Simulation summary

crystal  space group  theory  net magnetization [μB per atom]
monoclinic NbTeOF7  Cm  r2SCAN+rVV10  0.00
monoclinic SrCeCu2O4  C2/m  r2SCAN+U  0.00
rhombohedral CaZnSbH  R-3m  r2SCAN  0.00
YAu2Si2  I4/mmm  r2SCAN  0.00